Simulation summary

B1 magnesium oxide, Ti atom occupying a Mg lattice site paired with a Ga atom occupying a Mg lattice site, charge -1, spin 1, about C2v symmetry, nucleus: Mg with 6 O at 2.10 to 2.15 Å, 2.87 Å from the atom with the most spin, mean of 4 alike
functional: HSE06
remark: the isotropic part lacks core polarization
²⁵Mg HFC principal component A_ii (smallest in magnitude): -0.06 MHz
²⁵Mg A-tensor eigenvalue ranked second by absolute value: 0.67 MHz
principal value of A(²⁵Mg) with the greatest magnitude: 0.70 MHz